First-principles data

When α-MgH2 in P42/mnm is calculated with revTPSS, the formation energy per atom is -0.30 eV atom⁻¹. In the lab, it shows a formation enthalpy of -74.5 kJ/mol (rutile type, 298 K).